Simulation summary

* amorphous Ga0.9Zn0.1O1.45/InGaAs2: r2SCAN with hybrid band edges (remark: a learned potential made the glass; this method failed its lab check) conduction-edge offset (insulator relative to the semiconductor) 0.676 eV, valence-edge offset (barrier for holes) 3.341 eV
* CuGa2 on top of diamond(110): r2SCAN with HSE06 band edges (remark: this method failed its lab check) φBn 4.22 eV, φBp 1.07 eV